r2SCAN + spin-orbit coupling gives VMn3Rh4 [Pmmm] a magnetic anisotropy energy (MAE) of 0.17 meV per magnetic atom.
DFT-HSE06 predicts that an O-site vacancy (V_O) in CsCdP3O9 [Pnma] (multiplicity 4, Wyckoff letter c, fractional position 0.36, 0.25, 0.57) (remark: further charges may be stable) has a trap level Et − Ev (0/2+) of 2.25 eV and a trap depth Ec − Et (0/2+) of 4.17 eV.
DFT-HSE06 gives Ag2Cu2AsO6 [C2/m] a calculated bandgap energy of 0.71 eV.
r2SCAN + spin-orbit coupling predicts that La3Fe2Si2N3 [I4/mmm] has a magnetocrystalline anisotropy coefficient of 0.62 MJ/m³, a magnetic anisotropy energy (MAE) of 0.31 meV per magnetic atom, a magnetocrystalline anisotropy field μ₀H_A of 5.6 T, a magnetic hardness parameter κ of 3.16 and a theoretical limit of the magnetic energy product (BH)_max of 16 kJ/m³.
r2SCAN with HSE06 band edges predicts that a substitutional N impurity at the O site (N_O) in ordered Sr0.8Ca0.2O [I4/m] (Wyckoff site 2b, x = 0, y = 0, z = 0.5) has an unpaired electron number in the q = +1 state of 2, an unpaired electron number in the q = 0 state of 1 and an unpaired electron number in the q = -1 state of 0.00.
r2SCAN+U predicts that 2H-AgCoO2 [P6_3/mmc] has a m* (hole polaron) of 4.6 mₑ.
r2SCAN + spin-orbit coupling predicts that Ag3Fe(AsO4)2 [C2/m] has an orbital magnetic moment of iron with spins along [−0.08 0.01 1] of 0.017 Bohr magnetons and an orbital magnetic moment of iron with spins along [1 −0.48 0.20] of 0.017 Bohr magnetons.
r2SCAN + spin-orbit coupling predicts that KBeCrS3 [Cmcm] has a magnetocrystalline anisotropy coefficient of 0.038 MJ/m³ and a magnetic anisotropy energy (MAE) of 0.028 meV per magnetic atom.
r2SCAN with HSE06 band edges predicts that an Y-site vacancy (V_Y) in orthorhombic perovskite LaYO3 (growth conditions giving the lowest defect formation energy) has a defect formation energy of the +3 charge state for EF at the valence band edge of 2.58 eV, a defect formation energy of the +2 charge state for EF at the valence band edge of 3.34 eV, a defect formation energy of the +1 charge state for EF at the valence band edge of 4.25 eV, a defect formation energy of the 0 charge state for EF at the valence band edge of 5.60 eV, a defect formation energy of the -1 charge state for EF at the valence band edge of 6.99 eV and a defect formation energy of the -3 charge state for EF at the valence band edge of 9.29 eV.
r2SCAN+rVV10 gives Sr6PdN [C2/m] a DOS at EF of 0.57 per eV per atom.
r2SCAN+rVV10 with HSE06 band edges gives Y3TaO7 (110) covered by PbS (111) (remark: this method missed its lab check) a CBM of PbS relative to Y3TaO7 of -2.51 eV.
DFT-r2SCAN predicts that Sr3PtAg [P21/c] has an electric field gradient Vzz at Pt of -15.5 ×10²¹ V/m² and an asymmetry parameter of the electric field gradient at Pt of 0.52.
PBEsol on HSE06 bands + spin-orbit coupling predicts that CB electrons in ordered Hf0.5Zr0.5O2 [Cmmm] (remark: The power factor isn't converged with the carriers' mesh of wavevectors) has an energy of the highest-frequency phonon mode of 96 meV.
DFT-r2SCAN predicts that La2IrAgAl [P2_1/m] has an electric field gradient Vzz at Ir of -30.1 ×10²¹ V/m², an asymmetry parameter of the electric field gradient at Ir of 0.84, an Ir quadrupolar coupling constant CQ (absolute value) of 594 MHz and a highest-frequency Ir NQR line of 330 MHz.
r2SCAN+rVV10 predicts that C16H6O10Ti2 [I4_122] (T = 300 K) has a lattice contribution to the thermal conductivity with 100 nm grains of 1.1 W/(m·K), a phonon thermal diffusivity Dph of 1.3 mm²/s and a heat-capacity-weighted anharmonic linewidth (% of frequency) of 2.0.
DFT-r2SCAN gives C40 NbSi2 [P6222] a root-mean-square displacement of Nb along one axis at 298 K of 0.048 Å and a root-mean-square displacement of Si along one axis at 298 K of 0.065 Å.
DFT-r2SCAN predicts that ScTiCr4 [I-4m2] has an A^U of 0.68.
DFT-r2SCAN gives HfGa3 on top of H-terminated diamond (001) an interfacial energy σ of 1.33 J/m^2.
DFT-r2SCAN gives PtInSb [P4/nmm] an electric field gradient Vzz at Pt of -1.48 ×10²¹ V/m² and an asymmetry parameter of the electric field gradient at Pt of 0.00.
DFT-r2SCAN gives the 197Au Mössbauer spectrum of Pt3AuZn6 [P21/m] a nuclear quadrupole splitting of Au of -1.05 mm/s, an electric field gradient Vzz at Au of -9.86 ×10²¹ V/m² and an asymmetry parameter of the electric field gradient at Au of 0.07.
r2SCAN + spin-orbit coupling gives Ta2MnPd9 [P4/mmm] an orbital moment of Mn for c-axis magnetisation of 0.017 Bohr magnetons and a mL(Mn) with spins along the a direction of 0.014 Bohr magnetons.
HSE06 + spin-orbit coupling predicts that free holes in ordered GeSe0.75S0.25 [Pmn2_1] has a peak relaxation-time-normalized power factor at 300 K with S at least 100 μV K⁻¹ in absolute value of 18 ×10¹⁰ W/(m K² s).
r2SCAN+U gives Na6MnF12 [P-1] an electron density-of-states effective mass of 15 mₑ, an effective conduction band density of states (300 K) of 1.5e+21 per cm³ and an energy offset to the CBM of the other spin channel of 2.59 eV.
HSE06 + spin-orbit coupling predicts that electrons in Ba2Ni3O8 [C2/m] has a S at carrier concentration 1e+18 cm⁻³ and T = 600 K of -774 μV/K, a S at carrier concentration 1e+19 cm⁻³ and T = 600 K of -576 μV/K, a S at carrier concentration 1e+20 cm⁻³ and T = 600 K of -378 μV/K and a S at carrier concentration 1e+21 cm⁻³ and T = 600 K of -188 μV/K.